{"formula": "clean Pt(111) surface", "case": "surface Pt atom (bonded to 9 Pt, and to C of the adsorbate; 0.1 Å above the adsorbate-free surface's top heavy atom; one of 2 alike) beside the adsorbed product of the step Ni(CO)4 → Ni(CO)3* + CO*, adsorbed at a surface density of 0.94 × 10¹⁴ per cm²", "xc": "r2SCAN on r2SCAN+rVV10 geometries", "remark": "the program warned about the relaxation's electronic state; the product may have lower forms", "initial-state Bader charge of Pt (no core hole) [e]": 0.04, "final-state Bader charge of Pt, including the core-hole charge [e]": 0.10}
{"formula": "single interstitial Pt atom in a-Si2N2O", "case": "for q = +3, averaged over cells with only the lowest-energy site of each counted", "xc": "r2SCAN meta-GGA", "remark": "a learned potential made the glass; charge or spin leaves the guest in some cells; the guest binds to a flaw of the glass in some cells", "Bader charge on the Pt atom [e]": 0.83, "total spin moment of the cell [μ_B]": 1}